Calculated properties

Crystal  Space group  Case  Method  Remark  Result  lab value
SrMgB$_{2}$O$_{5}$(100) surface  P2$_{1}$/c, #14  -  DFT-r2SCAN  -  ionisation energy 6.05 eV  -
intermetallic Hf$_{2}$W$_{3}$Re(11$\bar{2}$0) surface  R$\bar{3}$m, #166  -  DFT-r2SCAN  -  surface energy 3.33 J m-2  -
CdS  P42/mnm  -  G0W0 with spin-orbit coupling  -  computed bandgap 2.54 eV  CdS (P63mc): band gap 2.4 eV (295 K)
intermetallic CoGa$_{2}$  P4/mmm, #123  -  r2SCAN+rVV10  -  total magnetic moment per atom 0.00 μ_B/atom  -
Sb$_{20}$S$_{3}$F$_{54}$  P1, #1  -  r2SCAN+rVV10  -  total magnetic moment per atom 0.00 μ_B/atom  -
lithium beryllium gallium sulfide (LiBe$_{2}$GaS$_{4}$)  I$\bar{4}$, #82  P$_{S}$ center  r2SCAN, against HSE06's band edges  -  defect donor level below the conduction band edge 2.64 eV; acceptor CTL w.r.t. VBM 1.99 eV; deepest defect transition level, from the nearer of the VBM and CBM 1.99 eV; photon energy at the acceptor emission maximum 1.48 eV; classical barrier for nonradiative carrier capture 0.86 eV  -
intermetallic MnCo$_{2}$Al$_{4}$  R$\bar{3}$m, #166  -  DFT-r2SCAN  -  total magnetic moment per atom 0.00 μ_B/atom  -
intermetallic TbZr$_{2}$Co$_{9}$  R$\bar{3}$m, #166  -  DFT-r2SCAN  4f levels left out  computed bandgap 0.00 eV  -
lanthanum silver oxide (LaAgO$_{2}$)  R$\bar{3}$m, #166  -  DFT-HSE06  -  computed minimum direct band gap 4.29 eV; theoretical density 5.96 g/cm^3; decomposition energy (negative if stable) -23 meV per atom  -
intermetallic Pd$_{6}$AuAl  C2/m, #12  -  DFT-r2SCAN  -  bulk modulus K 178 GPa  -
HfGeO4  I41/amd  (100) surface  DFT-r2SCAN  -  surface energy 1.03 J m-2  -
Ni$_{31}$GeO$_{32}$  Pm$\bar{3}$m, #221  -  r2SCAN+U  -  mean atomic volume 9.3 Å³/atom  -
Ba$_{2}$O(O$_{2}$)  P4/nmm, #129  -  DFT-HSE06  -  computed minimum direct band gap 3.20 eV; computed band gap with SOC 2.83 eV  -
KBaZrNbO$_{6}$  F$\bar{4}$3m, #216  -  DFT-r2SCAN  -  total magnetic moment per atom 0.00 μ_B/atom  -
Ba3Sc2Te2O12  Pn-3m  (310) surface  DFT-r2SCAN  may be polar  surface energy 1.23 J m-2  -
KCr4S8  R-3m  -  DFT-r2SCAN  -  bulk modulus K 26 GPa  -
TlCrTe2  R-3m  interstitial H  r2SCAN+rVV10  -  H binding energy (one added atom) -0.99 eV; volume change on inserting one H atom 11.0 Å³; H-induced change in net cell magnetic moment (one atom added) 1 μ_B  -
Al$_{7}$GeV$_{7}$BO$_{28}$  P1, #1  -  DFT-HSE06  -  formation enthalpy -2.68 eV/atom  -
Sr2ThO4  Pbam  -  DFT-r2SCAN  -  formation enthalpy -3.47 eV/atom  -
barium hafnium nitride (BaHf$_{2}$N$_{3}$)  P$\bar{3}$m1, #164  -  DFT-r2SCAN  -  bulk modulus K 170 GPa  -
lutetium titanium oxide (Lu$_{2}$TiO$_{5}$)  Cmcm, #63  -  r2SCAN+rVV10  -  formation enthalpy -3.66 eV/atom  -
hafnium tantalum nitride (HfTaN$_{3}$)  Pnma, #62  (110) slab  DFT-r2SCAN  -  surface energy 0.85 J m-2  -
AgMgBeAlTe$_{4}$  P3m1, #156  -  DFT-HSE06  -  computed minimum direct band gap 0.73 eV  -
CdGeN2  I-42d  (102) surface  r2SCAN+rVV10  -  surface energy 1.95 J m-2  -
Tl$_{3}$SbSe$_{4}$  I$\bar{4}$3m, #217  -  HSE06 with spin-orbit coupling  -  offset of the lowest direct bandgap above the fundamental bandgap (HSE06 hybrid functional with spin–orbit interaction) 0.17 eV; SOC-induced band gap narrowing (HSE06) 0.07 eV  -
cubic BaSnO$_{3}$  -  -  an optimally tuned hybrid (PBE-based)  -  tuned percentage of short-range HF exchange 24.9 %; second central moment of the Wannier function used in the tuning procedure 1.00 Å²  -
MgPtSi  P-62m  (11-22) surface  DFT-r2SCAN  -  surface energy 1.13 J m-2  -
Zr$_{4}$O$_{6}$(OH)$_{4}$·H$_{2}$O  Cc, #9  -  DFT-r2SCAN  -  total magnetic moment per atom 0.00 μ_B/atom  -
Na5YSb4Te10  I41/a  -  DFT-r2SCAN  -  mean atomic volume 31.6 Å³/atom  -
zirconium tin boride (Zr$_{3}$Sn$_{2}$B$_{4}$)  P$\bar{3}$m1, #164  -  DFT-r2SCAN  -  total magnetic moment per atom 0.00 μ_B/atom  -
Ba4Sc2Hf2O11  P4/mmm  -  DFT-r2SCAN  -  mean atomic volume 15.1 Å³/atom  -
calcium hafnium oxide (Ca$_{3}$Hf$_{2}$O$_{7}$)  Cmc2$_{1}$, #36  ion: Mn2+  r2SCAN+U, scaled to measurement  -  Mn²⁺ emission energy (r2SCAN+U) 2.04 eV  -